crystal  space group  case  theory  remark  result
InGaZnO4 (indium gallium zinc oxide)  P2/m  defect pair of a silicon-for-gallium substitution and an oxygen-site vacancy (Si(Ga)–V(O)), no cation disorder, O site with first shell of 1 Ga + 3 In at mean distance 2.15 Å, net spin moment 0 μB in charge state +3 and 1 μB in charge state +2  HSE06  one charge is never the lowest (negative U); the pair isn't bound at some charges; from an extrapolated curve; such barriers missed their lab check, and real ones can be far lower  classical capture barrier from the configuration-coordinate curves (electron capture at charge +3) 0.05 eV; Marcus capture barrier (electron capture at charge +3) 0.07 eV; Marcus capture barrier (hole capture at charge +2) 1.20 eV
alpha-quartz SiO2  -  defect pair of a germanium-for-silicon substitution and a nitrogen-for-oxygen substitution (Ge(Si)–N(O)), charge +1, spin 1, about C1 symmetry, nucleus: Ge with 3 O at 1.70 to 1.71 Å and 1 N at 1.90 Å, part of the defect, 1.9 Å from the atom with the most spin  r2SCAN on HSE06 geometries  -  quadrupole coupling eQVzz/h of ⁷³Ge -50.5 MHz; net spin on the atom (in its Voronoi cell) -0.010 electrons